Calculations on cubic lithium bismuthide (under biaxial strain of +1.2% in the (001) plane) with CHGNet 0.3.0 (machine-learned potential) yield a strain energy E_s of -0.170 meV per atom and an average in-plane stress (σ_xx + σ_yy)/2 (tensile > 0) of -0.178 GPa. Calculations on Ti6CN5 in C2/m (+0.75% biaxial strain in the (100) plane) with PET-OMat-S (machine-learned potential) yield a strain energy E_s of 1.748 meV per atom and an average in-plane stress (σ_xx + σ_yy)/2 (tensile > 0) of 3.842 GPa. Calculations on MAX-phase CGeTi2 (uniaxially strained by -2.25% along [0001], zero transverse strain) with PBE (remark: doubtful: it includes the strain energy of another functional's geometry) yield a strain energy E_s of 16.85 meV per atom. With PET-OMAD-S (machine-learned potential), we obtain for tetragonal BaGe3O9Sr2 in P4/mmm (under biaxial strain of +1.5% in the (110) plane) a strain energy E_s of 6.142 meV per atom and an average in-plane stress (σ_xx + σ_yy)/2 (tensile > 0) of 5.628 GPa.